First-principles data

| Compound | System | Functional | Remark | Electron affinity χ [eV] |
|---|---|---|---|---|
| Ge1 Sb2 Se2 Te2 | 2D sheet, uniaxial strain εyy = -1%, y in-plane and ⊥ shortest lattice vector | LDA | doubtful | 4.06 |
| ordered In0.5Ga0.5Te | 2D sheet | PBE | - | 4.06 |
| potassium iodide (KI) | 2D sheet, in the TlI lattice | r²SCAN | - | 1.25 |
| ZnBi2Te4 | sheet, on the lattice of MnBi2Te4 | PBE | - | 4.46 |
| Al2SeS | sheet, on the lattice of Ga2SeS | PBEsol | doubtful | 4.05 |
| In3Al2GaSe4Te2 | sheet, +0.75% uniaxial strain along a shortest lattice vector | PBEsol | - | 4.08 |
| cadmium(II) chloride (CdCl2) | 2D sheet, ε_biax = +1% in plane | PBEsol | - | 3.99 |
| Cl1 I1 Ni1 | 2D sheet | vdW-DF2 | doubtful | 6.17 |
| GeSnS2Se2 | sheet | HSE06 | - | 5.34 |
| Br6 Sn1 Zn1 | 2D sheet | PBE+D3(BJ) | - | 5.00 |
| lead sulphide (PbS) | 2D sheet | LDA | - | 3.07 |
| S4 Sn1 Zr1 | 2D sheet, in the ZrSnSe4 lattice | PBEsol | - | 6.34 |
| Mo1 Se1 Te1 | 2D sheet | PBEsol | - | 3.68 |
| Bi2S3 | sheet, +3% uniaxial strain along a shortest lattice vector | PBE+D3 | - | 5.53 |
| ordered MoS0.5Se1.5 | 2D sheet | HSE06@PBE | doubtful | 3.27 |
| GaS | sheet | PBE+D3 | - | 4.00 |
| ordered Mo0.25W0.75O2 | 2D sheet | PBEsol | - | 5.14 |
| W2SeS3 | sheet | LDA | doubtful | 3.71 |
| Bi2 Ge1 Se2 Te2 | 2D sheet | PBEsol | doubtful | 5.40 |
| BiSbSeTe2 | sheet, +2% biaxial strain in its plane | PBE+D3(BJ) | - | 4.65 |
| Br3 F1 Mg2 | 2D sheet | r²SCAN | doubtful | 3.54 |
| GST124 (GeSb2Te4) | 2D sheet | MS2 | doubtful | 4.67 |
| Br1 N1 Zn2 | 2D sheet | LDA | - | 3.14 |
| stannous sulfate (SnSO4) | 2D sheet, ε_biax = +1% in plane | r²SCAN | - | 3.42 |